Mg_4 cluster on the bare WC(0001) surface with W as the outermost layer, non-reacted adsorption configuration by RPBE (remark: the same calculation in r2SCAN+rVV10 missed its lab check) -> heaped or upright minus flat-lying energy difference 0.87 eV
monoclinic Ga2O3, nearest-neighbor Hf(Ga)–Zn(Ga) pair, charge +1, spin 1/2, on the Ga site with 4 O at a mean 1.84 Å and the Ga site with 6 O at a mean 2.00 Å, about C1 symmetry, nucleus: O with 2 Ga at 1.90 to 2.02 Å and 1 Zn at 1.98 Å, with the most spin by r2SCAN on HSE06 geometries (remark: in a test radical the isotropic part was over 25% off the all-electron value) -> isotropic ¹⁷O HFCC -98.5 MHz, anisotropic ¹⁷O hyperfine coupling constant b (A∥ = a + 2b) -95.2 MHz
vacant O site in amorphous In–Sn–Zn oxide (In:Sn:Zn = 3:1:2), per-site values, averaged by r2SCAN (remark: a learned potential made the glass; probably too shallow; leaves out levels buried in the valence band, so may be too shallow; some of its traps are shallow in r2SCAN, and may ionise in a larger cell) -> ε_def − E_CBM (occupied Kohn-Sham level), q = 0 -0.37 eV
ZrO2 in space group Pca2₁ (No. 29), (101) orientation, -1% biaxial strain, uniform P reversal, polar ↔ spacer layer exchange by HSE06 on r2SCAN+rVV10 geometries (remark: not checked against measurements; may be too low, as this method's own top may lie elsewhere; another path to the same state is lower) -> barrier height for polarization switching 35.6 meV per formula unit
initially clean Rh(111) after adsorption of 16.1 O atoms per nm², simulation cell with a 0.75 nm² cross-section parallel to the surface by r2SCAN+rVV10 (remark: r2SCAN+rVV10's magnetism here may be an artefact) -> N_broken (back bonds, per cell) 0
the reaction Hf(HCl)NCl* → HfNCl* + HCl* on Hf/N-terminated HfN(100) by r2SCAN+rVV10//rev-vdW-DF2 (remark: the same calculation in rev-vdW-DF2 missed its lab check; freeing the products takes more than this barrier; a reactant or product has no intact minimum) -> activation barrier relative to the adsorbed reactant 0.32 eV
alpha-Al2O3, nearest-neighbor Cl(O)–Y(Al) pair, charge 0, spin 1/2, about C1 symmetry, nucleus: O with 3 Al at 1.80 to 1.91 Å and 1 Y at 2.16 Å, 2.16 Å from the atom with the most spin by PBEsol on HSE06 geometries (remark: this charge is never the stable one; the sign means little, as η is near 1) -> C_Q(¹⁷O) -2.56 MHz
W substituting for Si at the (114)[1-10] symmetric tilt grain boundary in C11b MoSi2, one solute atom per 0.81 nm² by PBEsol (remark: not checked against measurements) -> lowest segregation energy, referenced to a substitutional site in bulk MoSi2 (negative values favour segregation) -2.80 eV
InGaZnO4 (R3m) with Ce on 6.25% of the Ga sites (7.7×10²⁰ cm⁻³), crystal with Ga and Zn in separate layers, periodic array of neutral dopants, at the undoped r2SCAN lattice, no spin-orbit coupling by r2SCAN (remark: not checked against measurements; its carriers are neither clearly free nor bound) -> Ce character of the CBM 4.3 %, E_c(minority spin) − E_c(majority spin) 0.034 eV
Al(CH3)3* + WO2Cl2* → Al(CH3)3Cl* + WO2Cl* on W(110) by optB88-vdW//rev-vdW-DF2 (remark: this method puts whole depositions too far uphill; a pose with a barely broken bond is lower; a bond is so stretched that an adsorbate may be little more than its pieces) -> reaction energy with each species adsorbed separately -0.67 eV
distorted cubic TaN(100) without adsorbates, C atom (bonded to 3 H and N; one of 4 alike) of intact adsorbed Zr(NEtMe)4, adsorbate coverage of 0.65 per nm² by r2SCAN+rVV10 (remark: the thin slab distorts; the surface is metastable, as it has a lower form) -> C-H bond distance 1.10 Å, C-N bond distance 1.47 Å, height z (z = 0 at the top heavy atom of the adsorbate-free surface) 2.5 Å
amorphous Si4O5N2, reaction Si-O + H2 → Si-H + H-O of one molecule with one Si-O bond, at one 1.65 Å bond picked for a low transition state and for a low product, with the attacked Si bonded to 2 O and 2 N, and the leaving O to 2 Si at an angle of 91° to the bond by r2SCAN+rVV10 (remark: a learned potential made the glass) -> theoretical zone-centre energy gap of the cell prior to the molecule's arrival 4.25 eV, theoretical Γ-point band gap of the supercell in the pre-reaction complex 4.29 eV, theoretical Γ-point band gap of the cell at the transition state 4.26 eV, theoretical supercell band gap at Γ in the product state 4.33 eV
RuTi (Pm-3m), vacancy-assisted Sc migration, substitutional on the Ti site, paired with V_Ti by optB86b-vdW on r2SCAN geometries (remark: not checked against measurements) -> solute–vacancy binding enthalpy at 0 K (positive when the pair is bound) -0.10 eV
PtSi (Pnma), free-standing [100] nanowire (d = 0.98 nm), Pt14Si14 per period, 28 atoms in total by r2SCAN (remark: this method missed its lab check on elements' work functions; partly reconstructed from the ideal cut) -> WF 4.84 eV
excess Pt atom in non-crystalline Ni50Ta50, seeded in the largest open-volume sites and relaxed, site-averaged by r2SCAN (remark: not checked against measurements; a learned potential made the glass) -> E_sol (ref. bulk Pt) -0.58 eV, transition-state solution energy for the easiest hop, relative to bulk platinum 1.16 eV
diamond-cubic Ge (Fd-3m), Cd on Ge's site, in its lowest form at each charge by HSE06 (remark: a charge isn't stable at this strain) -> ε(0/-1) − E_VBM at +2% (001) biaxial strain, lowest-energy orientation -0.107 eV, CTL (0/-1) from the valence band edge at -1% strain, [110] uniaxial loading, most favourable orientation -0.004 eV
clean GaAs(001)-β2(2×4), neutral Bi atom on As's site, 2.55 nm² cell by r2SCAN+rVV10 (remark: this method missed its lab check) -> segregation energy from the seventh atomic layer to the top atomic layer, negative if favourable -1.03 eV, segregation energy from the seventh atomic layer to the third atomic layer (a fourfold site) (negative if favourable) -0.45 eV, segregation energy from the seventh atomic layer to the third atomic layer (a threefold site next to one anion) (negative if favourable) -1.07 eV, layer-7-to-layer-5 segregation energy, negative if favourable -0.22 eV
Ru(CO)5(ads) on RuAl(100) (Al-term., 6.2 CH3/nm² preadsorbed), 1.61 nm² of surface per periodic cell by rev-vdW-DF2 -> q_Bader(ads) -3.28 e, ΔΦ_ads 0.15 eV, highest harmonic vibrational frequency of the adsorbate 2055 cm-1
hydroxylated monoclinic HfO2(001), with 7.6 bridging OH per nm², Cl atom (bonded to Mo, and to Hf of the surface; accepting an H bond from O) of intact adsorbed MoO2Cl2, coverage 0.95 per nm² by r2SCAN on r2SCAN+rVV10 geometries -> ground-state Bader charge of Cl -0.66 e, Bader charge on Cl in the core-hole state, including the charge of the hole 0.03 e, Bader electrons gained by the adsorbate upon core-hole creation (overestimates the charge transfer) 0.19
bare Ta(110), ordered monolayer of the thiol C6HF5S (R-SH → RS* + ½ H2, R = pentafluorophenyl) by rev-vdW-DF2 (remark: this kind of calculation missed its lab check; at one density or more, a packing with broken molecules is lower, so the layer may not last; at one density or more, a ring has leant over, and binds through its carbons) -> grafting density giving the lowest per-molecule energy (of 3.26, 3.72 and 4.35) 3.26 molecules/nm²
intermetallic Al6Re (Cmcm), off-center Cl on the Al site, Al sublattice, 8g sites by r2SCAN + defect scattering theory (remark: not checked against measurements; only the initial slope, as a whole at.% may add far less) -> Δρ_0,avg/c in the dilute limit 96.0 μΩ cm per at.%, a-axis residual resistivity per atomic percent in the dilute limit 155 μΩ cm per at.%, dilute-limit defect resistivity per at.% for current along b 69.4 μΩ cm per at.%, specific residual resistivity along the c axis (dilute limit) 63.8 μΩ cm per at.%
SiH3SiH2 on Ru(0001) with 5.9 preadsorbed Cl atoms per nm², 1.02 nm² of surface per periodic cell by r2SCAN+rVV10//rev-vdW-DF2 (remark: the same calculation in rev-vdW-DF2 missed its lab check on clean surfaces; an adsorbate has partly split; an adsorbed state may be short-lived) -> shift in adsorption energy vs. the clean surface (positive if weaker) 2.05 eV
c-In2O3, nearest-neighbor Al(In)–Mg(In) pair, charge 0, spin 1/2, on the In site with 6 O at a mean 2.18 Å and the In site with 6 O at a mean 2.19 Å, about C1 symmetry, nucleus: In with 6 O at 2.12 to 2.26 Å, 2.26 Å from the atom with the most spin by HSE06 (remark: a lower, rearranged state exists; the isotropic part lacks core polarization) -> principal ¹¹⁵In hyperfine coupling constant of smallest magnitude -101 MHz, A(¹¹⁵In) principal value (second largest in magnitude) -101 MHz, A(¹¹⁵In) principal value (largest in magnitude) -109 MHz
amorphous Ga-Zn oxide (Ga:Zn = 5:1), Ga atom (bonded to 4 O at 1.80 to 1.88 Å), defect-free, quenched sample 8 by LAK on r2SCAN geometries (remark: such values missed their lab check; a learned potential made the glass) -> ⁷¹Ga quadrupolar coupling constant C_Q 21.1 MHz